When a neutral At interstitial in LaNiO6At [P312] (27-atom cell) is calculated with DFT (PBEsol), the total spin moment m$_s$ of the cell is 1 μ_B and the max. atomic spin moment m$_s$ is 0.254 μ_B.